DFT results

HfCuAg3Zn (R3m)
functional: PBEsol
remark: without LO-TO splitting
top zone-centre optical mode: 319 cm⁻¹

MgGa2 (R32)
functional: r2SCAN
electrical resistivity at 300 K: 17.7 micro-ohm cm

Ti3Mo (Cmcm)
functional: PET-OMAD-S (machine-learned potential)
wavenumber of the lowest-lying optical phonon at the Brillouin zone centre (negative if imaginary): 66.14 cm⁻¹

FrLiHgS2 (I-4m2)
functional: HSE06
calculated band gap: 2.03 eV